First-principles data

Within DFT (LDA), a Cd atom occupying a Ga lattice site in Sc₆Ga₂N [Fm-3m] (sublattice concentration 1/8) is found to have a DOS within ~0.4 eV of E_F of 0.835 states/eV per atom.

Within hybrid DFT (HSE06), PtIn₆ [P4/mmm] is found to have a DOS within ~0.4 eV of E_F of 0.419 states/eV per atom.

A neutral vacant Ca site in Ca₂Zn₃InGa₄ [P-4m2] (30-atom simulation cell) was studied in hybrid DFT (HSE06), where its DOS within ~0.4 eV of E_F equals 0.288 states/eV per atom.

MgPtIn [F-43m] was studied in DFT (PBEsol), where its DOS within ~0.4 eV of E_F equals 0.429 states/eV per atom.

LaPt₂Zn₃ [P6/mmm] was studied in DFT (LDA), where its DOS within ~0.4 eV of E_F equals 0.495 states/eV per atom.

A neutral vacant Ti site (site 2 of 2) in ZrTi₂VN₄ [F222] (32-atom simulation cell) was studied in DFT (r2SCAN), where its DOS within ~0.4 eV of E_F equals 0.318 states/eV per atom, its DOS spin polarization near E_F equals 5.72 %, its M_tot per cell equals 0.891 Bohr magnetons and its maximum local spin moment equals 1.751 Bohr magnetons.

Within r2SCAN+SOC, a Cu atom occupying a Pd lattice site in orthorhombic TiPd martensite (sublattice concentration 1/16) is found to have a DOS within ~0.4 eV of E_F of 1.064 states/eV per atom.

Within PBEsol+U, Gd substituting for U in USi3 [Pm-3m] (1 in 8) is found to have a DOS within ~0.4 eV of E_F of 0.808 states/eV per atom, a DOS spin polarization near E_F of -0.09 %, a M_tot per cell of 6.924 Bohr magnetons and a maximum local spin moment of 6.996 Bohr magnetons.

A neutral vacant Pd site (site 5 of 5) in Sc₃Pd₁₂Sb [P4/mmm] (32-atom simulation cell) was studied in GAM, where its DOS within ~0.4 eV of E_F equals 0.419 states/eV per atom.

Within hybrid DFT (HSE06), Mg₁₄NbGa [P-6m2] is found to have a DOS within ~0.4 eV of E_F of 0.352 states/eV per atom.

An Ag atom occupying a W lattice site in D019 WIr₃ (sublattice concentration 1/6) was studied in r2SCAN+rVV10, where its DOS within ~0.4 eV of E_F equals 0.522 states/eV per atom.

Within DFT (r2SCAN), a neutral Mo-on-Al antisite in AlMoCN [P3m1] (36-atom cell) is found to have a DOS within ~0.4 eV of E_F of 0.401 states/eV per atom.

A Mo atom occupying a Pd lattice site (site 1 of 4) in keithconnite (Pd₂₀Te₇) (sublattice concentration 1/20) was studied in DFT (PBEsol), where its DOS within ~0.4 eV of E_F equals 0.519 states/eV per atom.

Within HSEsol, Ca₂Ir₄NiP₃ [P-4m2] is found to have a DOS within ~0.4 eV of E_F of 0.414 states/eV per atom.

Within optB86b-vdW, Ta₄CuGa [P4/mcc] is found to have a DOS within ~0.4 eV of E_F of 0.747 states/eV per atom.

Si substituting for Ge in Cu2GeS3 [Imm2] (1 in 5) was studied in optPBE-vdW, where its DOS within ~0.4 eV of E_F equals 0.135 states/eV per atom.